First-principles data

Calculations on AgYTe₂ (P3m1) with r2SCAN meta-GGA yield a modulus of elasticity in shear of 14 GPa and a tensile modulus of 38 GPa.

With r2SCAN meta-GGA, we obtain for CrFe2Ge3 (Cmmm) a net magnetization of 0.95 Bohr magnetons per atom.